DFT results

MnFe<sub>2</sub>PtCo<sub>2</sub> intermetallic (#65) by PET-OMat-S (machine-learned potential) => bulk modulus 180 GPa